{"compound": "F2Mn3O4", "space_group": "P-1", "method": "r2SCAN+U shifted to the HSE06 gap", "real part of the refractive index at 589 nm with the electric field 43° off the a axis": 2.49, "refractive index for 589 nm light polarised at an angle of 56° to the b-axis": 2.56, "n at 589 nm along the indicatrix axis 30° from the crystallographic c axis": 2.62}
{"compound": "Co5CuO8", "space_group": "R-3m", "method": "r2SCAN+U shifted to the HSE06 gap", "no(589 nm)": 2.98, "refractive index n in the crystallographic c direction at λ = 589 nm": 3.10}
{"compound": "AmLi2O4Si", "space_group": "I-42m", "method": "r2SCAN shifted to the HSE06 gap", "no(589 nm)": 2.02, "refractive index n in the crystallographic c direction at λ = 589 nm": 2.00}
{"compound": "C10H8ClN3O4", "space_group": "P-1", "method": "r2SCAN+rVV10 shifted to the HSE06 gap", "na(589 nm)": 1.52, "589 nm index of refraction with vibration direction nearly normal to (001)": 2.06, "refractive index for 589 nm light polarised at an angle of 25° to the b-axis": 2.51}
{"compound": "BrN3Pb", "space_group": "Pnma", "method": "r2SCAN shifted to the HSE06 gap with spin–orbit coupling", "na(589 nm)": 2.35, "index of refraction along b at a wavelength of 589 nm": 2.28, "refractive index n in the crystallographic c direction at λ = 589 nm": 2.87}
{"compound": "Cs2LuF5", "space_group": "C2/m", "method": "r2SCAN shifted to the HSE06 gap", "n at 589 nm along the indicatrix axis 57° from the crystallographic c axis": 1.49, "index of refraction along b at a wavelength of 589 nm": 1.50, "real part of the refractive index at 589 nm with the electric field 28° off the a axis": 1.50}
{"compound": "HfO6Si2", "space_group": "C2/c", "method": "r2SCAN shifted to the HSE06 gap", "n at 589 nm along the indicatrix axis 4° from the crystallographic c axis": 1.68, "index of refraction along b at a wavelength of 589 nm": 1.70, "refractive index at 589 nm nearly normal to the bc plane": 1.72}
{"compound": "Dy3S8Tl4Y", "space_group": "R-3m", "method": "r2SCAN+rVV10 shifted to the HSE06 gap", "no(589 nm)": 2.72, "refractive index n in the crystallographic c direction at λ = 589 nm": 2.82}